monoclinic In4 N3 P1 (space group Cm) (+0.8% biaxial strain in the (001) plane) was studied in r²SCAN, where its atomic volume equals 18 Å³ per atom. AlIn3Se4 (space group P1) was studied in PET-MAD-S 1.6+D3(BJ) (machine-learned potential), where its atomic volume equals 28 Å³ per atom. Ta2Cr3C2N3 (space group P3m1) (-1.5% biaxial strain in the (0001) plane) was studied in PET-OMAD-S (machine-learned potential), where its atomic volume equals 9 Å³ per atom. Within HSE, rhombohedral lithium bifluoride (LiHF2) (space group R-3m) is found to have an atomic volume of 8 Å³ per atom.